Relaxed structures from a DFT study of Ge on As's site at the As core of the 30° Shockley partial in BAs (F-43m)

They can include metastable forms and reference structures, such as a clean host or a free molecule. Learned potentials proposed many of the starting structures, and made any amorphous part.

The defect in the dipole's cell (As287B288Ge, charge +1), relaxed in r2SCAN:
576
Lattice="18.0959 -16.6167 0.8433 17.1672 16.6167 -0.6945 0 0 13.5337" pbc="T T T"
As 10.553 7.95 -0.269
As 22.317 7.939 -0.151
B 12.528 8.635 -0.171
B 24.258 8.64 -0.214
As 12.546 10.72 -0.151
B 14.577 3.105 -0.058
As 14.525 5.179 -0.116
As 20.397 5.179 -0.096
B 16.481 5.865 -0.095
B 22.337 5.876 -0.14
As 16.463 7.94 -0.109
B 18.418 8.625 -0.105
As 18.425 10.699 -0.082
B 14.521 11.398 -0.091
B 20.376 11.385 -0.101
As 18.508 2.414 -0.021
B 20.444 3.109 -0.048
As 14.573 13.475 -0.02
As 20.408 13.459 -0.044
B 16.546 14.168 0.001
As 16.663 -0.351 0.088
B 12.801 0.331 0.075
B 18.594 0.341 0.067
B 22.658 -2.408 0.224
As 10.903 -0.373 0.154
B 10.933 -2.464 0.256
As 24.713 -5.854 0.379
B 9.055 -5.299 0.398
As 9.041 -3.277 0.4
As 26.689 -3.019 0.421
As 7.09 -5.931 0.496
B 26.684 -5.131 0.471
B 5.181 -2.467 0.608
As 5.239 -0.361 0.749
B 28.708 -2.376 0.771
B 3.345 0.35 0.822
As 34.776 -0.354 0.969
B 32.858 0.352 1.019
As 3.551 2.433 1.008
B 5.555 3.111 1.083
As 28.855 -0.297 1.156
As 5.598 5.189 1.157
B 29.118 3.183 1.296
As 29.142 5.234 1.325
B 7.582 5.855 1.32
B 25.254 5.913 1.443
As 25.24 7.963 1.449
B 9.567 8.661 1.389
As 9.656 2.363 1.5
As 27.184 2.521 1.487
As 11.566 5.175 1.493
As 23.322 5.195 1.538
As 13.517 7.948 1.537
As 21.435 2.422 1.644
B 11.606 3.1 1.562
B 23.362 3.127 1.581
As 17.468 5.176 1.607
B 13.529 5.869 1.556
B 19.415 5.863 1.596
As 19.394 7.933 1.583
B 15.481 8.631 1.578
B 21.34 8.619 1.553
As 15.494 10.708 1.604
As 21.339 10.682 1.572
B 17.456 11.394 1.619
B 21.535 0.349 1.728
As 15.573 2.413 1.66
B 17.518 3.103 1.658
As 17.5 13.47 1.684
B 19.456 14.163 1.671
B 17.752 -13.475 1.845
Ge 8.096 -0.559 1.785
As 13.747 -0.358 1.803
As 19.601 -0.348 1.761
As 25.4 -0.296 1.751
B 9.907 0.322 1.805
B 15.678 0.34 1.771
As 15.796 -14.173 1.858
As 17.802 -11.401 1.91
B 19.764 -10.714 1.926
B 15.869 -7.945 1.948
As 15.852 -5.875 1.935
B 17.8 -5.185 1.924
As 11.908 -3.138 1.947
As 17.753 -3.112 1.874
B 13.837 -2.432 1.887
B 19.699 -2.421 1.871
B 13.918 -10.699 1.96
As 13.922 -8.635 1.978
As 19.783 -8.636 1.952
B 21.747 -7.95 1.994
As 21.74 -5.87 1.975
B 11.946 -5.208 1.991
B 23.703 -5.174 2.037
As 23.669 -3.093 1.965
B 25.622 -2.359 2.021
As 25.696 -8.662 2.139
B 10.026 -7.98 2.078
As 10.014 -5.93 2.083
B 8.067 -2.575 2.082
As 27.679 -5.855 2.206
B 6.111 -5.255 2.211
As 6.137 -3.204 2.247
B 27.168 0.569 2.174
B 29.664 -5.194 2.373
As 29.708 -3.113 2.449
B 6.339 0.323 2.424
B 31.709 -2.441 2.521
As 2.387 -0.358 2.498
B 0.466 0.349 2.549
As 31.905 -0.355 2.694
B 30.026 0.348 2.779
As 6.549 2.382 2.772
As 30.084 2.452 2.931
B 28.172 5.921 3.037
B 8.573 3.028 3.088
B 26.211 3.285 3.139
As 8.578 5.136 3.056
As 26.209 5.29 3.132
B 10.553 5.854 3.149
As 10.553 7.952 3.116
B 22.344 5.873 3.242
As 22.32 7.938 3.232
B 12.526 8.638 3.214
B 24.267 8.628 3.17
As 12.543 10.724 3.236
As 12.617 2.402 3.303
As 24.327 2.457 3.277
B 14.571 3.102 3.328
B 20.452 3.107 3.334
As 14.522 5.177 3.267
As 20.402 5.178 3.287
B 16.479 5.864 3.289
As 16.463 7.939 3.274
B 18.418 8.625 3.278
As 18.427 10.7 3.301
B 14.518 11.4 3.297
B 20.38 11.386 3.28
As 20.419 13.462 3.334
B 18.616 0.341 3.446
B 24.364 0.367 3.39
As 18.514 2.415 3.361
As 14.566 13.477 3.371
B 16.538 14.168 3.391
As 18.706 -14.176 3.527
B 20.681 -13.479 3.548
As 10.809 -0.385 3.541
As 16.681 -0.35 3.467
As 22.479 -0.337 3.458
B 12.744 0.33 3.486
B 14.851 -13.466 3.574
As 14.884 -11.395 3.632
As 20.737 -11.404 3.619
B 16.834 -10.708 3.611
As 16.846 -8.635 3.635
B 18.8 -7.947 3.639
As 18.787 -5.873 3.626
B 14.871 -5.19 3.627
B 20.742 -5.186 3.647
As 14.826 -3.119 3.579
As 20.696 -3.112 3.589
B 10.922 -2.455 3.642
B 16.764 -2.424 3.554
B 22.644 -2.408 3.611
B 22.713 -10.723 3.68
As 11.005 -8.651 3.745
As 22.736 -8.639 3.701
B 12.947 -7.951 3.682
As 12.931 -5.887 3.671
B 24.709 -7.952 3.797
As 24.715 -5.855 3.762
B 9.032 -5.241 3.795
As 9.01 -3.177 3.777
As 26.704 -3.033 3.797
As 7.088 -5.931 3.878
B 26.69 -5.138 3.851
B 5.205 -2.474 3.979
B 27.229 0.564 4.001
B 28.736 -2.393 4.133
As 5.334 -0.382 4.09
B 3.408 0.341 4.187
As 34.75 -0.354 4.378
As 28.988 -0.321 4.418
B 32.826 0.352 4.431
As 3.562 2.429 4.384
B 5.559 3.112 4.452
As 5.6 5.19 4.538
B 29.137 3.191 4.646
As 27.215 2.513 4.719
As 29.148 5.237 4.699
B 7.584 5.854 4.7
B 9.566 8.662 4.774
As 9.619 2.354 4.883
B 11.593 3.081 4.947
As 11.556 5.164 4.877
As 23.32 5.196 4.931
B 13.524 5.861 4.939
B 25.252 5.914 4.855
As 13.514 7.942 4.919
As 25.24 7.962 4.852
B 21.341 8.62 4.935
As 25.526 -0.282 5.011
As 15.577 2.413 5.04
As 21.431 2.422 5.037
B 17.521 3.104 5.04
B 23.357 3.129 4.973
As 17.469 5.176 4.989
B 19.416 5.864 4.978
As 19.394 7.934 4.965
B 15.48 8.627 4.961
As 15.495 10.704 4.986
As 21.338 10.683 4.956
B 17.458 11.391 5.001
B 19.461 14.162 5.049
B 15.691 0.34 5.142
B 21.516 0.348 5.137
As 17.504 13.467 5.063
As 15.788 -14.173 5.249
B 17.747 -13.474 5.234
As 13.767 -0.359 5.168
As 19.59 -0.348 5.164
B 9.8 0.299 5.238
As 17.8 -11.4 5.295
B 13.921 -10.696 5.339
B 19.762 -10.711 5.311
As 19.783 -8.634 5.336
B 15.87 -7.945 5.332
As 15.852 -5.875 5.32
B 17.799 -5.186 5.309
As 11.914 -3.141 5.322
As 17.752 -3.113 5.259
As 23.683 -3.081 5.343
B 13.842 -2.433 5.265
B 19.696 -2.422 5.258
As 13.924 -8.633 5.362
B 21.748 -7.947 5.378
As 10.018 -5.937 5.449
As 21.744 -5.866 5.358
B 11.949 -5.211 5.369
B 23.71 -5.167 5.418
B 25.648 -2.346 5.385
As 25.696 -8.662 5.522
B 10.027 -7.984 5.453
B 8.045 -2.566 5.537
As 27.675 -5.853 5.593
B 6.113 -5.257 5.597
As 6.114 -3.206 5.643
B 29.657 -5.188 5.762
As 29.694 -3.103 5.845
B 6.228 0.334 5.843
B 31.69 -2.434 5.913
As 8.033 -0.56 5.897
As 2.41 -0.359 5.861
B 0.493 0.35 5.916
As 31.807 -0.342 6.109
B 29.856 0.381 6.201
As 6.529 2.397 6.16
As 30.034 2.464 6.321
As 8.573 5.139 6.442
B 28.178 5.907 6.419
B 8.568 3.033 6.479
B 26.272 3.116 6.511
As 26.244 5.2 6.509
B 10.551 5.852 6.534
As 10.553 7.95 6.498
B 22.337 5.876 6.627
As 22.318 7.939 6.616
B 12.527 8.635 6.596
B 24.259 8.639 6.553
As 12.545 10.72 6.616
B 24.515 0.379 6.738
As 12.627 2.403 6.682
As 18.509 2.414 6.746
As 24.35 2.44 6.653
B 14.577 3.104 6.709
B 20.445 3.109 6.719
As 14.525 5.178 6.65
As 20.398 5.179 6.671
B 16.481 5.865 6.672
As 16.463 7.939 6.658
B 18.418 8.625 6.662
As 18.424 10.698 6.685
B 14.521 11.398 6.676
B 20.376 11.384 6.665
As 14.572 13.474 6.747
As 20.403 13.457 6.722
As 22.56 -0.337 6.819
B 12.799 0.332 6.843
B 18.596 0.341 6.834
B 16.545 14.167 6.768
As 18.715 -14.175 6.907
B 20.688 -13.479 6.927
B 16.759 -2.424 6.938
As 10.902 -0.385 6.913
As 16.665 -0.351 6.855
B 14.827 -13.472 6.962
As 14.875 -11.399 7.017
As 20.74 -11.404 7
B 16.829 -10.71 6.996
As 16.845 -8.636 7.019
B 18.8 -7.947 7.023
As 18.789 -5.872 7.009
B 14.867 -5.191 7.012
B 20.746 -5.183 7.03
As 14.822 -3.119 6.964
As 20.703 -3.107 6.97
B 10.939 -2.471 7.02
B 22.658 -2.408 6.991
B 22.715 -10.724 7.062
As 11.001 -8.653 7.129
As 22.736 -8.639 7.085
B 12.944 -7.954 7.065
As 12.926 -5.888 7.055
As 24.712 -5.854 7.146
B 24.709 -7.952 7.18
B 9.053 -5.302 7.166
B 26.684 -5.131 7.238
As 9.05 -3.279 7.159
As 26.689 -3.019 7.188
As 7.089 -5.933 7.261
B 5.176 -2.472 7.369
B 28.708 -2.376 7.538
As 5.228 -0.369 7.504
B 3.341 0.352 7.591
As 34.772 -0.354 7.736
B 32.855 0.353 7.786
As 3.549 2.435 7.775
B 5.554 3.111 7.849
As 28.854 -0.297 7.923
As 5.597 5.19 7.925
B 29.118 3.183 8.063
As 29.142 5.232 8.092
B 7.582 5.855 8.087
B 25.254 5.913 8.209
As 25.24 7.962 8.216
B 9.567 8.661 8.156
As 9.647 2.364 8.264
As 27.184 2.52 8.254
B 11.607 3.09 8.33
B 23.362 3.127 8.348
As 11.562 5.17 8.26
As 23.322 5.195 8.305
B 13.527 5.865 8.323
As 13.515 7.945 8.303
As 19.395 7.935 8.35
B 15.48 8.629 8.345
B 21.342 8.622 8.32
As 21.341 10.686 8.339
As 15.574 2.413 8.427
As 21.436 2.422 8.411
B 17.519 3.104 8.425
As 17.468 5.176 8.374
B 19.416 5.865 8.363
As 15.493 10.707 8.37
B 17.456 11.393 8.386
B 19.455 14.163 8.439
As 8.092 -0.563 8.509
As 19.602 -0.348 8.528
As 25.4 -0.296 8.518
B 15.678 0.34 8.536
B 21.536 0.349 8.495
As 17.499 13.469 8.451
As 15.795 -14.173 8.625
B 17.751 -13.474 8.612
As 17.754 -3.113 8.641
B 19.7 -2.421 8.638
As 13.747 -0.359 8.569
B 9.905 0.312 8.573
As 17.802 -11.401 8.677
B 13.918 -10.7 8.727
B 19.764 -10.713 8.693
As 13.922 -8.635 8.745
As 19.783 -8.636 8.719
B 15.869 -7.946 8.715
As 15.853 -5.876 8.703
As 21.74 -5.87 8.742
B 17.8 -5.185 8.691
As 11.911 -3.141 8.716
As 23.67 -3.093 8.732
B 13.838 -2.433 8.653
B 10.026 -7.981 8.844
B 21.747 -7.949 8.761
B 11.947 -5.21 8.757
B 23.703 -5.173 8.804
B 8.07 -2.569 8.842
B 25.622 -2.359 8.788
As 25.696 -8.662 8.906
As 10.015 -5.931 8.851
B 27.168 0.569 8.942
As 27.678 -5.855 8.973
B 6.118 -5.252 8.977
As 6.129 -3.198 9.014
B 29.663 -5.194 9.14
As 29.707 -3.113 9.216
B 6.344 0.316 9.176
B 31.709 -2.441 9.288
As 2.383 -0.358 9.265
B 0.464 0.35 9.314
As 31.903 -0.355 9.461
B 30.025 0.348 9.546
As 6.556 2.384 9.536
As 30.084 2.452 9.698
As 8.578 5.137 9.824
B 28.172 5.921 9.803
B 8.58 3.027 9.863
B 26.211 3.285 9.906
As 26.209 5.29 9.899
B 10.553 5.853 9.917
As 10.553 7.951 9.883
B 24.267 8.63 9.936
As 24.328 2.457 10.044
As 14.522 5.177 10.035
B 22.344 5.874 10.009
As 16.463 7.939 10.041
As 22.321 7.939 9.999
B 12.526 8.637 9.981
B 18.419 8.626 10.045
As 12.543 10.724 10.003
B 20.382 11.387 10.048
As 12.618 2.402 10.071
As 18.515 2.415 10.128
B 14.571 3.102 10.094
B 20.452 3.107 10.101
As 20.403 5.178 10.054
B 16.479 5.864 10.056
As 18.428 10.7 10.068
B 14.518 11.399 10.064
As 14.566 13.477 10.138
As 20.419 13.462 10.102
As 16.682 -0.35 10.233
As 22.479 -0.337 10.225
B 12.74 0.331 10.246
B 18.616 0.342 10.212
B 24.364 0.367 10.157
B 16.538 14.168 10.158
As 18.705 -14.176 10.294
B 14.85 -13.466 10.342
B 20.68 -13.478 10.317
As 14.826 -3.119 10.347
B 16.764 -2.423 10.32
As 10.805 -0.389 10.324
As 14.884 -11.396 10.399
As 20.737 -11.404 10.386
B 16.834 -10.708 10.378
B 22.713 -10.724 10.448
As 16.846 -8.635 10.403
B 12.947 -7.951 10.448
B 18.8 -7.947 10.406
As 12.931 -5.887 10.439
As 18.787 -5.873 10.393
B 14.871 -5.19 10.394
B 20.742 -5.185 10.414
As 20.696 -3.112 10.356
B 10.924 -2.457 10.408
B 22.644 -2.408 10.378
As 11.006 -8.651 10.512
As 22.736 -8.64 10.469
As 24.715 -5.855 10.529
B 24.709 -7.952 10.565
As 7.089 -5.929 10.647
B 9.03 -5.236 10.554
B 26.69 -5.138 10.618
As 9.01 -3.169 10.557
As 26.704 -3.033 10.564
B 5.206 -2.473 10.752
B 27.229 0.564 10.768
B 28.736 -2.393 10.9
As 5.341 -0.385 10.867
B 3.412 0.341 10.943
As 34.75 -0.354 11.144
As 28.987 -0.321 11.186
B 32.826 0.352 11.198
As 3.562 2.428 11.151
B 5.562 3.102 11.225
As 5.602 5.186 11.304
B 29.136 3.191 11.413
As 27.215 2.513 11.486
As 29.148 5.237 11.466
B 7.585 5.853 11.47
B 9.566 8.662 11.541
As 11.557 5.164 11.645
B 25.252 5.915 11.621
As 25.239 7.964 11.618
As 9.623 2.35 11.657
B 11.593 3.081 11.716
B 23.356 3.129 11.74
As 23.32 5.197 11.698
B 13.524 5.862 11.706
B 19.417 5.865 11.744
As 13.515 7.942 11.686
As 19.395 7.934 11.732
B 15.48 8.627 11.728
B 21.341 8.621 11.703
As 21.339 10.685 11.724
As 25.526 -0.281 11.778
As 15.577 2.414 11.807
As 21.431 2.422 11.803
B 17.521 3.104 11.806
As 17.469 5.177 11.756
As 15.496 10.704 11.752
B 17.458 11.392 11.768
As 17.506 13.467 11.83
B 19.463 14.162 11.818
As 13.765 -0.358 11.934
As 19.59 -0.348 11.93
B 15.69 0.34 11.905
B 21.515 0.348 11.904
As 15.788 -14.173 12.016
B 17.747 -13.474 12.001
As 17.751 -3.113 12.026
B 13.84 -2.432 12.031
B 19.696 -2.422 12.025
B 9.796 0.295 12.012
As 17.8 -11.401 12.062
B 13.921 -10.696 12.106
B 19.762 -10.711 12.078
As 13.924 -8.633 12.129
As 19.783 -8.634 12.103
B 15.87 -7.944 12.099
B 21.748 -7.947 12.145
As 15.852 -5.875 12.087
As 21.744 -5.866 12.125
B 11.948 -5.209 12.135
B 17.799 -5.185 12.076
As 11.911 -3.139 12.095
As 23.683 -3.081 12.11
B 10.026 -7.981 12.216
As 10.016 -5.932 12.215
B 23.71 -5.167 12.185
B 25.648 -2.346 12.151
As 25.697 -8.663 12.289
B 8.048 -2.554 12.308
As 27.675 -5.853 12.36
B 6.113 -5.253 12.365
As 6.121 -3.201 12.415
B 29.657 -5.188 12.529
As 29.694 -3.102 12.611
As 2.416 -0.359 12.626
B 6.238 0.328 12.609
B 31.69 -2.434 12.68
As 8.045 -0.554 12.724
B 0.497 0.35 12.679
As 31.808 -0.342 12.876
As 6.534 2.39 12.931
B 29.856 0.381 12.968
As 30.034 2.464 13.088
As 8.575 5.137 13.21
B 28.178 5.909 13.185
B 8.573 3.031 13.253
B 26.272 3.117 13.278
As 26.243 5.201 13.275
B 10.552 5.853 13.301
As 24.35 2.44 13.419
B 24.514 0.379 13.505
As 12.627 2.404 13.451
As 22.56 -0.337 13.585
As 18.716 -14.176 13.673
B 14.827 -13.472 13.729
B 20.689 -13.481 13.695
As 14.82 -3.118 13.731
As 20.703 -3.107 13.737
B 16.758 -2.424 13.705
As 14.875 -11.399 13.784
As 20.741 -11.405 13.767
B 16.829 -10.71 13.763
B 22.716 -10.727 13.829
As 16.845 -8.636 13.786
B 12.944 -7.953 13.832
B 18.8 -7.947 13.79
As 12.924 -5.887 13.823
As 18.789 -5.872 13.776
B 14.866 -5.19 13.778
B 20.745 -5.183 13.797
As 10.999 -8.65 13.895
As 22.737 -8.641 13.851
B 24.709 -7.952 13.947
